Computed values

r2SCAN gives Y4GeO8 (Pnma, no. 62) (at a temperature of 300 K) a lattice thermal conductivity (a) of 2.6 W/(m K), a lattice thermal conductivity (b) of 4.2 W/(m K) and a lattice thermal conductivity (c) of 3.8 W/(m K). r2SCAN predicts that FeSb2O6 (P42/mnm, no. 136) has a states at Fermi level with spin-orbit coupling of 0.17 per eV per atom. r2SCAN predicts that LaCuO3 (Pm-3m) (remark: has imaginary modes) has a most imaginary phonon frequency of -163 cm-1. r2SCAN+SOC gives holes in the valence band of ThGa2 (P6/mmm, no. 191) (remark: The undoped crystal's own electrons and holes change the coefficient by 10 μV/K or more up to 10²¹ per cm³ at 300 K, up to 10²¹ at 600 K and up to 10²¹ at 900 K, and the second set's often at heavier doping and lower temperature too. Those values, of which some even have their sign reversed, hang on the overlap, and on giving electrons and holes the same relaxation time. r2SCAN can close a real gap) a Seebeck coefficient at 300 K (doping 1e+18 per cm³) of -37 μV/K, a Seebeck coefficient at 300 K (doping 1e+19 per cm³) of -37 μV/K, a Seebeck coefficient at 300 K (doping 1e+20 per cm³) of -37 μV/K and a Seebeck coefficient at 300 K (doping 1e+21 per cm³) of 12 μV/K. r2SCAN predicts that ordered Mg0.5Hg0.5S (P-4m2, no. 115) has a static dielectric constant of 12. r2SCAN gives Ta2O5 (Cm) a refractive indices for light polarised (at θ = 51° from z and φ = 0° from x) of 2.104, a refractive indices for light polarised (along b) of 2.185 and a refractive indices for light polarised (at θ = 39° from z and φ = 180° from x) of 2.300. Experimentally, Ta2O5 (phase not stated) has a refractive index of 2.28 (at 400 nm). r2SCAN+rVV10 predicts that HgCd2Te3 (Cmc21, no. 36) (at a temperature of 300 K) has a frequency below which heat is carried in 100 nm grains (50%) of 34 cm-1 and a frequency below which heat is carried in 100 nm grains (90%) of 80 cm-1. r2SCAN and r2SCAN+rVV10 predicts that InPSe2S2 (C2, no. 5) (remark: signs depend on the cell's orientation) has an electrons' part of the Pockels coefficient (r61) of -3.62 pm/V, an electrons' part of the Pockels coefficient (r12) of -3.75 pm/V, an electrons' part of the Pockels coefficient (r32) of 3.37 pm/V, an electrons' part of the Pockels coefficient (r41) of 3.37 pm/V, an electrons' part of the Pockels coefficient (r52) of 3.59 pm/V and an electrons' part of the Pockels coefficient (r63) of 3.53 pm/V. r2SCAN gives Rb2UO4 (I4/mmm) a vibrational free energy (50 K) of 44 meV/atom, a vibrational free energy (100 K) of 40 meV/atom, a vibrational free energy (200 K) of 22 meV/atom, a vibrational free energy (298 K) of -5 meV/atom, a vibrational free energy (600 K) of -128 meV/atom and a vibrational free energy (1000 K) of -349 meV/atom. PBEsol+SOC predicts that Ba2Sb (I4/mmm, no. 139) has a phonon-limited resistivity at 300 K of 140 μΩ cm. r2SCAN predicts that ZnPdF6 (R-3, no. 148) has an electron Frohlich coupling of 4.33, an electron polaron binding of 216 meV, a hole Frohlich coupling of 4.01, a hole polaron binding of 199 meV, a hole polaron mass of 9.3 m_e and a mean longitudinal polar phonon of 47 meV. r2SCAN+U predicts that BaLaMnNbO6 (P1, no. 1) has a mean phonon frequency (Ba) of 114 cm-1, a mean phonon frequency (La) of 114 cm-1, a mean phonon frequency (Mn) of 196 cm-1, a mean phonon frequency (Nb) of 252 cm-1 and a mean phonon frequency (O) of 374 cm-1.